Simulation summary

We ran PBE0-D3(BJ) on the gas-phase reaction Pt(nacnac)2 → Pt(nacnac) + nacnac (nacnac: N,N'-dimethyl-2,4-pentanediiminato) and found that its Pt-N bond distance to the departing ligand in the reactant complex is 2.035 angstrom, its summed Wiberg-Mayer bond order to the departing ligand is 0.95, its sum of Bader atomic charges over the leaving ligand in the reactant is -0.39 e and its bond snapping energy (electronic, unrelaxed fragments) is 506 kJ mol⁻¹.